Simulation summary

amorphous SiO2 with 4.1 OH per nm², reaction O-H* + MoOF4 → O-MoOF3* + HF, 1.45 nm² cell, gas at 10 Pa
functional: transition-state theory on optB88-vdW//r2SCAN+rVV10
remark: r2SCAN+rVV10 missed its lab check on sticking probabilities; one patch of a glass that a learned potential made; the slab has a lower form
log10 of the site-normalised net rate (s⁻¹) at 150 °C, parallel reactions not considered: 4.3
log10 of the site-normalised net rate (s⁻¹) at 250 °C, parallel reactions not considered: 4.1
log10 of the site-normalised net rate (s⁻¹) at 350 °C, parallel reactions not considered: 3.6
log10 of the site-normalised net rate (s⁻¹) at 450 °C, parallel reactions not considered: 3.1